a free-standing (100) film of 4 cation layers cut from polar orthorhombic (Pca21) HfO2, polar axis c, with 2 H2O taken up on each face per 25 Å² cell; PBEsol on r²SCAN+rVV10 geometries (remark: the same calculation in r2SCAN+rVV10 missed its lab check); surface energy γ (mean of both faces, relative to the crystal and free H2O at 0 K): -0.11 J m⁻²; mean H2O uptake energy per molecule, relative to the adsorbate-free film (negative if downhill): -1.344 eV
freestanding ZrO2 membrane with (110) faces and 8 cation layers, derived from the polar oIII polymorph (Pca2_1), polar c axis, 1 O adsorbed as peroxide per 37 Å² cell on each surface; HSE06 on r²SCAN+rVV10 geometries (remark: not checked against measurements); surface energy γ (mean of both faces, relative to the crystal and free O2 at 0 K): 1.59 J m⁻²; formation energy relative to monoclinic P21/c bulk and gas-phase O2 at 0 K: 524.5 meV per cation; energy of the parent bulk crystal relative to the bulk monoclinic (P21/c) phase: 62.7 meV per cation; reaction energy per O added to the bare film as a peroxide from O2 (negative if favourable): 0.147 eV; magnitude of the vacuum-level offset between the two faces: 0.00 eV; ionisation potential shift relative to the clean slab (measured from the bulk valence band maximum, averaged over the two faces): 0.56 eV
(100) slab in vacuum with 9 cation layers cleaved from bulk rock-salt MgO (space group Fm-3m), unpassivated; r²SCAN+rVV10 (remark: not checked against measurements); surface energy γ (mean of both faces): 1.28 J m⁻²; energy relative to the bulk rock salt (Fm-3m) phase: 156.1 meV per cation; magnitude of the vacuum-level offset between the two faces: 0.00 eV
NiSi (space group Pnma), (111) surface, outer planes as cut: Ni/Si/Ni/Si at depths of 0.0/0.7/1.0/1.1 Å, axes: 5.2 × 3.4 × 5.6 Å; rev-vdW-DF2 (remark: not checked against measurements); surface energy γ: 1.87 J m⁻²
freestanding anatase (I41/amd) TiO2 (100) slab with 8 cation layers, 2×1 supercell, 2 NH3 adsorbed on each surface per 72 Å² cell; one-shot HSE06 on r²SCAN+rVV10 orbitals and geometries (remark: not checked against measurements); surface energy γ (mean of both faces, relative to the crystal and free NH3 at 0 K): 0.39 J m⁻²; mean NH3 uptake energy per molecule, relative to the adsorbate-free film (negative if downhill): -0.675 eV
hexagonal dipalladium silicide (space group P-62m, No. 189), (20-21) face, outer planes as cut: Pd/Si/Pd/Pd2Si at depths of 0.0/0.1/0.4/0.5 Å; RPBE//rev-vdW-DF2 (remark: not checked against measurements); surface energy γ (at mid-range chemical potentials): 1.14 J m⁻²
orthorhombic iridium monosilicide (space group Pnma, No. 62), (111) face, outer planes as cut: Ir/Ir/Si/Ir at depths of 0.0/0.2/1.1/1.3 Å, axes: 5.6 × 3.3 × 6.3 Å; RPBE//rev-vdW-DF2 (remark: not checked against measurements); surface energy γ (at mid-range chemical potentials): 1.91 J m⁻²
a free-standing (101) film of 6 cation layers cut from polar orthorhombic (Pca21) Hf0.5Zr0.5O2, polar axis c, Hf and Zr in alternate planes, 1×2 cell, with 1 × (O²⁻ added on the positive face and O²⁻ taken off on the negative face) per 74 Å² cell; r²SCAN+rVV10 (remark: not checked against measurements); surface energy γ (mean of both faces): 2.04 J m⁻²; relative energy ΔE referenced to monoclinic P21/c bulk: 820.3 meV per cation; energy of the parent bulk crystal relative to the bulk monoclinic (P21/c) phase: 38.7 meV per cation; per-pair energy of adding charges to the surfaces of the bare film (negative means energetically favourable): -0.945 eV; vacuum level offset ΔE_vac (positive polar face minus negative polar face): 0.58 eV; ionisation potential shift relative to the clean slab (measured from the bulk valence band maximum, averaged over the two faces): -0.19 eV
tetragonal diplatinum silicide (space group I4/mmm, No. 139), (103) face, outer planes as cut: Pt/Pt/Si/Pt at depths of 0.0/0.9/1.3/1.8 Å, axes: 4.0 × 4.0 × 6.0 Å; RPBE//rev-vdW-DF2 (remark: not checked against measurements); surface energy γ (at mid-range chemical potentials): 1.46 J m⁻²
freestanding corundum-type Al2O3 (α phase, R-3c) nanosheet with (0001) faces and a thickness of 8 cation layers, indexed with a = 4.8 Å, b = 4.8 Å, c = 13.0 Å, coverage of 1 H2O per 20 Å² on each surface; one-shot HSE06 on r²SCAN+rVV10 orbitals and geometries (remark: the same calculation in r2SCAN+rVV10 missed its lab check); surface energy γ (mean of both faces, relative to the crystal and free H2O at 0 K): 0.51 J m⁻²; mean H2O uptake energy per molecule, relative to the adsorbate-free film (negative if downhill): -1.507 eV
moly disilicide, (320) face, C11b structure, unreconstructed, vicinal to (110); LDA on rescaled PBEsol geometries (remark: not checked against measurements); surface energy γ: 2.69 J m⁻²
ZrAl3 (space group I4/mmm), (103) surface, outer planes as cut: Zr/Al/Zr/Al at depths of 0.0/0.5/0.9/1.3 Å, axes: 4.0 × 4.0 × 17.3 Å; RPBE//rev-vdW-DF2 (remark: not checked against measurements); surface energy γ (at mid-range chemical potentials): 2.10 J m⁻²
orthorhombic dinickel silicide (space group Pnma, No. 62), (102) face, outer planes as cut: Ni2/Ni/Ni/Si at depths of 0.0/0.5/0.9/1.1 Å, axes: 5.0 × 3.7 × 7.0 Å; rev-vdW-DF2 (remark: not checked against measurements); surface energy γ: 2.20 J m⁻²
free-standing (0001) film of 6 cation layers cut from layered hexagonal (P63/mmc) AlN, Miller indices referred to a 3.3 × 3.3 × 4.1 Å cell, clean surface; LDA on r²SCAN+rVV10 geometries (remark: not checked against measurements); surface energy γ (mean of both faces): 1.11 J m⁻²; energy difference ΔE relative to the bulk P63mc wurtzite polymorph: 394.9 meV per cation; energy of the crystal that it was cut from relative to the bulk wurtzite (P63mc) phase: 177.8 meV per cation; magnitude of the vacuum-level offset between the two faces: 0.00 eV
free-standing GeO2 in the rutile structure (P42/mnm, (101) slab, thickness = 6 cation layers), 2×1 supercell, 2 H2O adsorbed on each surface per 46 Å² cell; PBEsol on r²SCAN+rVV10 geometries (remark: the same calculation in r2SCAN+rVV10 missed its lab check); surface energy γ (mean of both faces, relative to the crystal and free H2O at 0 K): 0.41 J m⁻²; mean H2O uptake energy per molecule, relative to the adsorbate-free film (negative if downhill): -1.724 eV
a free-standing (110) film of 7 cation layers cut from zinc blende (F-43m) GaN, indexed on a 4.5 × 4.5 × 4.5 Å cell, bare; r²SCAN+rVV10 (remark: not checked against measurements); surface energy γ (mean of both faces): 2.26 J m⁻²; energy difference ΔE relative to the bulk P63mc wurtzite polymorph: 590.2 meV per cation; energy of the crystal that it was cut from relative to the bulk wurtzite (P63mc) phase: 13.6 meV per cation; magnitude of the vacuum-level offset between the two faces: 0.00 eV